At the PBEsol+SOC level, Pd$_{5}$MnMg$_{4}$ (P4/mmm) (remark: not the ground state) shows a largest atomic spin magnetic moment of 3.881 μB and a highest atom-resolved orbital moment m$_{L}$ in absolute value of 0.016 μB. At the TM level, CrGa$_{2}$TeO$_{8}$ (Cmmm) (-2.4% (001) biaxial strain) shows a largest atomic spin magnetic moment of 1.959 μB, an E$_{strain}$ of 14.90 meV atom⁻¹ and a mean in-plane stress (negative in compression) of -9.502 GPa.